TaPtSe3Te (Cm) by rev-vdW-DF2 → mean density of states in a window of roughly ±0.2 eV centred on EF 0.556 states/eV per atom
tetragonal ZrNbN (P4/nmm) by HSE12s → mean density of states in a window of roughly ±0.2 eV centred on EF 0.380 states/eV per atom
tetragonal NiCuZnAl (110) (P4mm), film 4.1 angstroms in thickness by r2SCAN+rVV10 → mean density of states in a window of roughly ±0.2 eV centred on EF 0.580 states/eV per atom
hexagonal RuB (11-20) (P-6m2), film 5.7 angstroms in thickness by hybrid DFT (HSE06) → mean density of states in a window of roughly ±0.2 eV centred on EF 0.298 states/eV per atom
tetragonal BaNiRuGe2 (100) (I-4m2), film 8.1 angstroms in thickness by HSE03 → mean density of states in a window of roughly ±0.2 eV centred on EF 0.390 states/eV per atom
monoclinic Pt7Ag5 (100) (P2/m), film 5.9 angstroms in thickness by HSE12s → mean density of states in a window of roughly ±0.2 eV centred on EF 0.403 states/eV per atom
monoclinic Hf2RuAu6 (C2/m) by HLE17 → mean density of states in a window of roughly ±0.2 eV centred on EF 0.411 states/eV per atom
rhombohedral CoPt3Se8 (R-3m), 2D slab, 2 layers thick by rVV10 → mean density of states in a window of roughly ±0.2 eV centred on EF 0.568 states/eV per atom
tetragonal ordered Hf0.5Ti1.5P (100) (I4mm), film 3.6 angstroms in thickness by SCAN+rVV10 → mean density of states in a window of roughly ±0.2 eV centred on EF 1.169 states/eV per atom
SnTe3 (P4/mmm), (110) surface, 12.6 Å film by DFT (LDA) (remark: doubtful) → mean density of states in a window of roughly ±0.2 eV centred on EF 0.403 states/eV per atom
tetragonal Pt4Cu3 (100) (I4/mmm), film 6.8 angstroms in thickness by DFT (r2SCAN) → mean density of states in a window of roughly ±0.2 eV centred on EF 0.745 states/eV per atom
monoclinic Sc3Au2Ga4 (001) (C2/m), film 14.6 angstroms in thickness by SG4 → mean density of states in a window of roughly ±0.2 eV centred on EF 0.494 states/eV per atom
trigonal Ba3Sr2In4 (10-11) (P-3m1), film 13.8 angstroms in thickness by DFT (PBEsol) → mean density of states in a window of roughly ±0.2 eV centred on EF 0.706 states/eV per atom
Ni3Au2CuSn6 (P-31m), (10-10) surface, 6.1 Å film by N12 → mean density of states in a window of roughly ±0.2 eV centred on EF 0.494 states/eV per atom
LaHg2, (11-20)-oriented film, slab thickness of about 8 Å by WC → mean density of states in a window of roughly ±0.2 eV centred on EF 0.984 states/eV per atom
trigonal Ni2Zn2Ge (10-10) (P-3m1), film 13.6 angstroms in thickness by rev-vdW-DF2 → mean density of states in a window of roughly ±0.2 eV centred on EF 0.454 states/eV per atom